First-principles data

formula & theory & result \\
\hline
gaseous Ga(NEtMe)3 & PBE0-D3(BJ) & minimum Ga-N distance from the central atom to a ligand 1.817 angstrom; maximum Ga-N distance between the central atom and its ligands 1.830 angstrom; partial charge on the central Ga from IAO population analysis 0.92 e; net atomic charge of the central gallium atom by Bader partitioning 1.67 e \\
gaseous [Ga(NEt2)3]2 & PBE0-D3(BJ) & minimum Ga-N distance from the central atom to a ligand 1.857 angstrom; maximum Ga-N distance between the central atom and its ligands 2.042 angstrom; partial charge on the central Ga from IAO population analysis 0.87 e; net atomic charge of the central gallium atom by Bader partitioning 1.71 e; d(M···M), M = central atom 2.894 angstrom \\